First-principles data

bare GaN(10-10) surface, reaction MoO2Cl2 → MoO2Cl* + Cl* (dissociative adsorption), 0.99 nm² cell / HSE06-D3(BJ)//r2SCAN+rVV10 (remark: not checked against measurements) / reaction energy relative to the separated reactants: -3.68 eV
reaction Ir(EtCp)(chd)* + O* → Ir(chd)* + cyclo[C(CH2CH3)(O)CHCHCHCH]* on Ir(111), chd: 1,3-cyclohexadiene / rev-vdW-DF2 (remark: this method puts whole depositions too far uphill) / ΔE_rxn (species adsorbed separately): -2.47 eV
bare ruthenium(0001), reaction EtI → C2H4* + I* + H* (in which further bonds part too; EtI = iodoethane), 1.01 nm² cell / rev-vdW-DF2//r2SCAN+rVV10 (remark: not checked against measurements; other bonds change too) / reaction energy with the products still adsorbed and the surface annealed, referenced to the separated reactants: -3.39 eV
the reaction N2H4* → NH2NH* + H* on Mo(110) precovered with 3.6 Br per nm², 1.12 nm² cell / optB88-vdW//rev-vdW-DF2 (remark: not checked against measurements) / ΔE_rxn (species adsorbed separately): -0.99 eV
the reaction Al(C2H5)* → Al* + C2H5* on Al-terminated Al3Ta(110) / rev-vdW-DF2 (remark: this method puts whole depositions too far uphill) / ΔE_rxn (species adsorbed separately): -0.09 eV
amorphous SiO2 with 4.1 OH per nm², reaction O-H* + SiH(NMe2)3 → O-SiH(NMe2)2* + HNMe2 (SiH(NMe2)3 = tris(dimethylamino)silane) at a full inhibitor layer of (dimethylamino)trimethylsilane (bound by SiMe3(NMe2) + H* → SiC3H9* + C2H7N; 2.8 per nm²), 1.45 nm² cell / optB88-vdW//r2SCAN+rVV10 (remark: not checked against measurements; one patch of a glass that a learned potential made; the slab has a lower form) / overall energy change of reaction from isolated reactants to isolated products: 0.18 eV
AlH₂F(a) → AlHF(a) + H(a) on the W(110) facet / rev-vdW-DF2 (remark: this method puts whole depositions too far uphill) / ΔE_rxn (species adsorbed separately): -0.16 eV
a-MoO₃ surface (4.1 OH nm⁻²) representing the native oxide of molybdenum, reaction Hf(NMe2)4 → Hf(NMe2)3* + NMe2* (Hf(NMe2)4 = tetrakis(dimethylamido)hafnium) at a full inhibitor layer of (dimethylamino)trimethylsilane (bound by SiMe3(NMe2) + H* → SiC3H9* + C2H7N; 2.7 per nm²), 1.46 nm² cell / r2SCAN+rVV10 (remark: not checked against measurements; a surface atom is drawn up, over an unknown barrier; one patch of a glass that a learned potential made) / reaction energy to the adsorbed products, relative to the separated reactants: -0.55 eV
the reaction CH3CH2CH2CH3* → CH3CH2CH2CH2* + H* on Mo/Si-terminated tetragonal MoSi2(110) / rev-vdW-DF2 (remark: not checked against measurements) / ΔE_rxn (species adsorbed separately): 0.29 eV
dissociation step *SiHN(CH₃)₂ → *N(CH₃)₂ + *SiH on the (100) facet of CoSi terminated by both Co and Si / RPBE//rev-vdW-DF2 (remark: not checked against measurements) / ΔE_rxn (species adsorbed separately): 0.14 eV
amorphous-phase MgSiO₃, reaction Mg-O + HF → Mg-F + H-O of one molecule with one Mg-O bond, at one 2.03 Å bond picked as typical, with the attacked Mg bonded to 5 O, and the leaving O to 1 Si and 2 Mg at angles of 121° and 124° to the bond / r2SCAN+rVV10 (remark: this method missed its lab check on reaction energies; a learned potential made the glass; other bonds change too; the search is unsure in glasses with a metal; the molecule falls apart with no barrier; the attacked bond doesn't fully break) / reaction energy relative to the gas-phase molecule and the pristine glass (negative = exothermic): -0.65 eV
a-Al₂O₃ slab with 7.2 surface OH per nm², reaction MoCl5 → MoCl4* + Cl* at a full inhibitor layer of 1,3-diisopropylimidazol-2-ylidene (bound by IiPr → IiPr*; 0.9 per nm²), 1.11 nm² cell / optB88-vdW//r2SCAN+rVV10 (remark: not checked against measurements; a product has no bond to the surface, and might desorb; a surface atom is drawn up, over an unknown barrier; one patch of a glass that a learned potential made; the slab has a lower form) / reaction energy to the adsorbed products, relative to the separated reactants: -2.26 eV